RbCdYBr₃Cl₃ (P1, #1) | r²SCAN0 | energy of mixing ΔE_mix (reference states: RbCdYBr₆ and RbCdYCl₆, both in space group P312) -1.305 meV atom⁻¹